First-principles data

[DFT (PBEsol)] Ti2SnO6 (space group P-31m, no. 162): formation energy = -2.63 eV per atom
[HSE06 hybrid DFT] Zr4AgZn (space group P4/mmm, no. 123) (remark: doubtful: it includes the strain energy of another functional's geometry): formation energy = -0.16 eV per atom